{"compound": "perovskite BaZrO3 with 1 Al for Zr and 1 F for O in 8 formula units", "system": "lowest arrangement found, stress-free, space group P4, pseudocubic axes a ≤ b ≤ c", "method": "DFT-PBEsol", "remark": "the same calculation in r2SCAN+rVV10 missed its lab check; its symmetry isn't settled", "soft-mode frequency along a [cm-1]": 112, "soft-mode frequency along b [cm-1]": 112, "soft-mode frequency along c [cm-1]": 91, "soft-mode share of the ionic permittivity along a": 0.20, "soft-mode share of the ionic permittivity along b": 0.20, "soft-mode share of the ionic permittivity along c": 0.20}
{"compound": "perovskite BaTiO3/BaSnO3 (111) superlattice", "system": "period of 3 + 1 cation planes, relaxed to zero stress, space group C2, axes apc ≤ bpc ≤ cpc", "method": "DFT-PBEsol", "remark": "the same calculation in r2SCAN+rVV10 missed its lab check; functionals disagree on whether it's polar; the cell is polar, so this may be a frozen ferroelectric's response", "soft-mode frequency along a [cm-1]": 44, "soft-mode frequency along b [cm-1]": 44, "soft-mode frequency along c [cm-1]": 44, "soft-mode share of the ionic permittivity along a": 0.95, "soft-mode share of the ionic permittivity along b": 0.38, "soft-mode share of the ionic permittivity along c": 0.38}
{"compound": "a (111) superlattice of perovskite BaTiO3 and CaTiO3", "system": "2 and 2 cation planes in turn, stress-free, space group R3, pseudocubic axes a ≤ b ≤ c", "method": "DFT-PBEsol", "remark": "the same calculation in r2SCAN+rVV10 missed its lab check; the cell is polar, so this may be a frozen ferroelectric's response", "soft-mode frequency along a [cm-1]": 164, "soft-mode frequency along b [cm-1]": 164, "soft-mode frequency along c [cm-1]": 164, "soft-mode share of the ionic permittivity along a": 0.12, "soft-mode share of the ionic permittivity along b": 0.12, "soft-mode share of the ionic permittivity along c": 0.12}
{"compound": "Ruddlesden-Popper Sr4Ti3O10 with 1 Sr replaced by Ca per 2 formula units", "system": "σ = 0, SG P1, aristotype RP axes, a ≤ b", "method": "DFT-PBEsol", "remark": "the same calculation in r2SCAN+rVV10 missed its lab check; the cell is polar, so this may be a frozen ferroelectric's response", "soft-mode frequency along a [cm-1]": 59, "soft-mode frequency along b [cm-1]": 59, "soft-mode frequency along c [cm-1]": 181, "soft-mode share of the ionic permittivity along a": 0.52, "soft-mode share of the ionic permittivity along b": 0.11, "soft-mode share of the ionic permittivity along c": 0.18}
{"compound": "a (111) superlattice of rock-salt MgO and ZnO", "system": "3 and 1 cation planes in turn, stress-free, space group R-3m, pseudocubic axes a ≤ b ≤ c", "method": "DFT (LDA)", "remark": "the same calculation in r2SCAN+rVV10 missed its lab check", "soft-mode frequency along a [cm-1]": 128, "soft-mode frequency along b [cm-1]": 128, "soft-mode frequency along c [cm-1]": 128, "soft-mode share of the ionic permittivity along a": 0.12, "soft-mode share of the ionic permittivity along b": 0.12, "soft-mode share of the ionic permittivity along c": 0.12}
{"compound": "rutile-phase TiO2 containing 1 In in place of Ti and 1 F in place of O per 16 formula units", "system": "lowest-energy configuration found, relaxed to zero stress, space group Cm, parent rutile axes with a ≤ b", "method": "DFT-PBEsol", "remark": "the same calculation in r2SCAN+rVV10 missed its lab check; functionals disagree on how polar it is; the cell is polar, so this may be a frozen ferroelectric's response; undoped rutile TiO2 comes out much too soft", "soft-mode frequency along a [cm-1]": 39, "soft-mode frequency along b [cm-1]": 39, "soft-mode frequency along c [cm-1]": 40, "soft-mode share of the ionic permittivity along a": 0.14, "soft-mode share of the ionic permittivity along b": 0.14, "soft-mode share of the ionic permittivity along c": 0.84}
{"compound": "perovskite BaZrO3 with 1 Mg and 2 Nb both substituting for Zr per 8 formula units", "system": "lowest-energy configuration found, zero stress, space group P4/m, pseudocubic axes with a ≤ b ≤ c", "method": "DFT (LDA)", "remark": "the same calculation in r2SCAN+rVV10 missed its lab check", "soft-mode frequency along a [cm-1]": 81, "soft-mode frequency along b [cm-1]": 81, "soft-mode frequency along c [cm-1]": 116, "soft-mode share of the ionic permittivity along a": 0.12, "soft-mode share of the ionic permittivity along b": 0.12, "soft-mode share of the ionic permittivity along c": 0.40}
{"compound": "anatase TiO2 with 1 Dy for Ti and 1 Ta for Ti in 16 formula units", "system": "lowest arrangement found, stress-free, space group P1, the ideal anatase cell's axes a ≤ b", "method": "DFT-PBEsol", "remark": "the same calculation in r2SCAN+rVV10 missed its lab check; the cell is polar, so this may be a frozen ferroelectric's response", "soft-mode frequency along a [cm-1]": 237, "soft-mode frequency along b [cm-1]": 228, "soft-mode frequency along c [cm-1]": 305, "soft-mode share of the ionic permittivity along a": 0.41, "soft-mode share of the ionic permittivity along b": 0.37, "soft-mode share of the ionic permittivity along c": 0.22}
{"compound": "GdScO3 perovskite", "system": "P21/c phase, (111) film, biaxial strain of +2%, a ≤ b ≤ c in pseudocubic notation", "method": "r2SCAN+rVV10", "remark": "this method missed its lab check; r2SCAN+rVV10 missed a lab check of how strain shifts anatase's soft mode", "soft-mode frequency along a [cm-1]": 169, "soft-mode frequency along b [cm-1]": 169, "soft-mode frequency along c [cm-1]": 129, "soft-mode share of the ionic permittivity along a": 0.24, "soft-mode share of the ionic permittivity along b": 0.24, "soft-mode share of the ionic permittivity along c": 0.57}
{"compound": "rutile TiO2 with 4 interstitial H and 1 Ti vacancy in 16 formula units", "system": "energetically most favorable arrangement found, stress-free (P1), referred to the ideal rutile cell with a ≤ b", "method": "DFT-PBEsol", "remark": "the same calculation in r2SCAN+rVV10 missed its lab check; the rutile cell can't hold a distortion that may lower it; the cell is polar, so this may be a frozen ferroelectric's response; undoped rutile TiO2 comes out much too soft", "soft-mode frequency along a [cm-1]": 50, "soft-mode frequency along b [cm-1]": 61, "soft-mode frequency along c [cm-1]": 50, "soft-mode share of the ionic permittivity along a": 0.21, "soft-mode share of the ionic permittivity along b": 0.21, "soft-mode share of the ionic permittivity along c": 0.66}
{"compound": "perovskite SrZrO3 with 1 La for Sr and 1 K for Sr in 8 formula units", "system": "lowest arrangement found, stress-free, space group Pm, pseudocubic axes a ≤ b ≤ c", "method": "DFT (LDA)", "remark": "the same calculation in r2SCAN+rVV10 missed its lab check; the cell is polar, so this may be a frozen ferroelectric's response", "soft-mode frequency along a [cm-1]": 118, "soft-mode frequency along b [cm-1]": 218, "soft-mode frequency along c [cm-1]": 158, "soft-mode share of the ionic permittivity along a": 0.16, "soft-mode share of the ionic permittivity along b": 0.22, "soft-mode share of the ionic permittivity along c": 0.13}
{"compound": "rutile TiO2 with 1 W for Ti and 2 N for O in 16 formula units", "system": "lowest arrangement found, stress-free, space group Fmm2, the ideal rutile cell's axes a ≤ b", "method": "DFT-PBEsol", "remark": "the same calculation in r2SCAN+rVV10 missed its lab check; the cell is polar, so this may be a frozen ferroelectric's response; undoped rutile TiO2 comes out much too soft", "soft-mode frequency along a [cm-1]": 41, "soft-mode frequency along b [cm-1]": 41, "soft-mode frequency along c [cm-1]": 98, "soft-mode share of the ionic permittivity along a": 0.55, "soft-mode share of the ionic permittivity along b": 0.55, "soft-mode share of the ionic permittivity along c": 0.16}
{"compound": "perovskite (BaZrO3)_8 cell with 1 O missing and In occupying 2 of the Zr positions", "system": "lowest-energy arrangement found, fully relaxed cell, space group Pmm2, pseudocubic a ≤ b ≤ c", "method": "DFT-PBEsol", "remark": "the same calculation in r2SCAN+rVV10 missed its lab check; the cell is polar, so this may be a frozen ferroelectric's response", "soft-mode frequency along a [cm-1]": 110, "soft-mode frequency along b [cm-1]": 95, "soft-mode frequency along c [cm-1]": 99, "soft-mode share of the ionic permittivity along a": 0.32, "soft-mode share of the ionic permittivity along b": 0.36, "soft-mode share of the ionic permittivity along c": 0.14}
{"compound": "perovskite (BaZrO3)_8 cell with 1 Ba missing and W occupying 1 of the Zr positions", "system": "lowest-energy configuration found, zero stress, space group R3m, pseudocubic axes with a ≤ b ≤ c", "method": "DFT-PBEsol", "remark": "the same calculation in r2SCAN+rVV10 missed its lab check", "soft-mode frequency along a [cm-1]": 106, "soft-mode frequency along b [cm-1]": 106, "soft-mode frequency along c [cm-1]": 106, "soft-mode share of the ionic permittivity along a": 0.13, "soft-mode share of the ionic permittivity along b": 0.13, "soft-mode share of the ionic permittivity along c": 0.13}
{"compound": "Ruddlesden-Popper Sr5Ti4O13 with 4 Ca for Sr in 2 formula units", "system": "lowest arrangement found, stress-free, space group C2221, the ideal Ruddlesden-Popper cell's axes a ≤ b", "method": "DFT (LDA)", "remark": "the same calculation in r2SCAN+rVV10 missed its lab check", "soft-mode frequency along a [cm-1]": 110, "soft-mode frequency along b [cm-1]": 110, "soft-mode frequency along c [cm-1]": 179, "soft-mode share of the ionic permittivity along a": 0.14, "soft-mode share of the ionic permittivity along b": 0.14, "soft-mode share of the ionic permittivity along c": 0.11}
{"compound": "B1 BaO with 4 substitutional Ca on the Ba sublattice per 16-formula-unit supercell", "system": "single stress-free SQS cell, P1, axes apc ≤ bpc ≤ cpc", "method": "DFT (LDA)", "remark": "the same calculation in r2SCAN+rVV10 missed its lab check; the cell is polar, so this may be a frozen ferroelectric's response", "soft-mode frequency along a [cm-1]": 48, "soft-mode frequency along b [cm-1]": 129, "soft-mode frequency along c [cm-1]": 148, "soft-mode share of the ionic permittivity along a": 0.23, "soft-mode share of the ionic permittivity along b": 0.35, "soft-mode share of the ionic permittivity along c": 0.13}
{"compound": "RP-structured Ca5Ti4O13", "system": "stress-free crystal, space group 36 (Cmc21), undistorted RP cell directions, a no longer than b", "method": "DFT (LDA)", "remark": "the same calculation in r2SCAN+rVV10 missed its lab check; the cell is polar, so this may be a frozen ferroelectric's response", "soft-mode frequency along a [cm-1]": 82, "soft-mode frequency along b [cm-1]": 82, "soft-mode frequency along c [cm-1]": 214, "soft-mode share of the ionic permittivity along a": 0.10, "soft-mode share of the ionic permittivity along b": 0.10, "soft-mode share of the ionic permittivity along c": 0.13}
{"compound": "Sr4Ti3O10 in the Ruddlesden-Popper structure with potassium on strontium sites and tantalum on titanium sites (1 K and 1 Ta in 2 formula units)", "system": "lowest-energy ordering found, relaxed to zero stress, SG C2, in-plane axes of the ideal Ruddlesden-Popper cell labeled a ≤ b", "method": "DFT-PBEsol", "remark": "the same calculation in r2SCAN+rVV10 missed its lab check; the cell is polar, so this may be a frozen ferroelectric's response", "soft-mode frequency along a [cm-1]": 104, "soft-mode frequency along b [cm-1]": 102, "soft-mode frequency along c [cm-1]": 232, "soft-mode share of the ionic permittivity along a": 0.13, "soft-mode share of the ionic permittivity along b": 0.10, "soft-mode share of the ionic permittivity along c": 0.12}
{"compound": "B1 BaO with 1 substitutional Ca on the Ba sublattice per 16-formula-unit supercell", "system": "equilibrium R3m lattice, pseudocubic axes a, b, c from shortest to longest", "method": "r2SCAN+rVV10", "remark": "this method missed its lab check; the cell is polar, so this may be a frozen ferroelectric's response", "soft-mode frequency along a [cm-1]": 38, "soft-mode frequency along b [cm-1]": 38, "soft-mode frequency along c [cm-1]": 38, "soft-mode share of the ionic permittivity along a": 0.40, "soft-mode share of the ionic permittivity along b": 0.40, "soft-mode share of the ionic permittivity along c": 0.40}
{"compound": "antimony-doped, titanium-deficient rutile TiO2 (4 Sb_Ti and 1 Ti vacancy per 12-formula-unit supercell)", "system": "lowest arrangement found, stress-free, space group Pmm2, the ideal rutile cell's axes a ≤ b", "method": "DFT (LDA)", "remark": "the same calculation in r2SCAN+rVV10 missed its lab check; the rutile cell can't hold a distortion that may lower it; the cell is polar, so this may be a frozen ferroelectric's response; undoped rutile TiO2 comes out much too soft", "soft-mode frequency along a [cm-1]": 57, "soft-mode frequency along b [cm-1]": 57, "soft-mode frequency along c [cm-1]": 88, "soft-mode share of the ionic permittivity along a": 0.40, "soft-mode share of the ionic permittivity along b": 0.40, "soft-mode share of the ionic permittivity along c": 0.68}
{"compound": "anatase TiO2 co-doped with 2 La and 1 W on Ti sites per 8 formula units", "system": "lowest-energy configuration found, zero stress, space group P1, axes of the ideal anatase cell with a ≤ b", "method": "DFT-PBEsol", "remark": "the same calculation in r2SCAN+rVV10 missed its lab check; the anatase cell is probably only metastable; the anatase cell is partly reconstructed", "soft-mode frequency along a [cm-1]": 484, "soft-mode frequency along b [cm-1]": 170, "soft-mode frequency along c [cm-1]": 122}
{"compound": "Ruddlesden-Popper Sr5Ti4O13 with 1 Ti replaced by Zr per 2 formula units", "system": "σ = 0, SG C2, aristotype RP axes, a ≤ b", "method": "r2SCAN+rVV10", "remark": "this method missed its lab check; functionals disagree on whether it's polar", "soft-mode frequency along a [cm-1]": 30, "soft-mode frequency along b [cm-1]": 30, "soft-mode frequency along c [cm-1]": 118, "soft-mode share of the ionic permittivity along a": 0.22, "soft-mode share of the ionic permittivity along b": 0.53, "soft-mode share of the ionic permittivity along c": 0.21}
{"compound": "Ce-doped rutile TiO2 (1 Ce replacing Ti in 16 formula units)", "system": "stress-free, space group Cm, the ideal rutile cell's axes a ≤ b", "method": "DFT-PBEsol", "remark": "the same calculation in r2SCAN+rVV10 missed its lab check; the rutile cell can't hold a distortion that may lower it; functionals disagree on how polar it is; the cell is polar, so this may be a frozen ferroelectric's response; its symmetry isn't settled; undoped rutile TiO2 comes out much too soft", "soft-mode frequency along a [cm-1]": 55, "soft-mode frequency along b [cm-1]": 55, "soft-mode frequency along c [cm-1]": 87, "soft-mode share of the ionic permittivity along a": 0.27, "soft-mode share of the ionic permittivity along b": 0.27, "soft-mode share of the ionic permittivity along c": 0.15}
{"compound": "perovskite (SrZrO3)_8 cell with 1 H inserted interstitially and Sc occupying 1 of the Zr positions", "system": "minimum-energy configuration among those sampled, fully optimized, P1 symmetry, a ≤ b ≤ c in pseudocubic notation", "method": "r2SCAN+rVV10", "remark": "this method missed its lab check; the cell is polar, so this may be a frozen ferroelectric's response", "soft-mode frequency along a [cm-1]": 223, "soft-mode frequency along b [cm-1]": 204, "soft-mode frequency along c [cm-1]": 120, "soft-mode share of the ionic permittivity along a": 0.13, "soft-mode share of the ionic permittivity along b": 0.13, "soft-mode share of the ionic permittivity along c": 0.16}